DFT results

[r2SCAN+U] monoclinic Bi2InCrO6(10-1) surface (space group P2_1/c, #14), 2 O termination above O, Bi2InCr, O, 2 O and O, from the bulk band edges: conduction band minimum below the vacuum level = 3.15 eV
[r2SCAN+rVV10] IrBrCl2 (space group C2/m): minimum iridium–chlorine bond distance d_min = 2.35 Å, minimum iridium–bromine bond distance d_min = 2.48 Å